DFT results

We ran r²SCAN on kesterite Na₂ZnSnS₄ and found that its mean atomic volume is 24.6 Å3/atom.
When CsBrCl₄ (space group P-1) is calculated with r2SCAN+rVV10, the mean atomic volume is 31.0 Å3/atom.
We ran r2SCAN+rVV10 on D023 hafnium trialuminide and found that its mean atomic volume is 16.8 Å3/atom.
When SrTl7 (space group Fm-3m) is calculated with PBEsol, the mean atomic volume is 28.8 Å3/atom.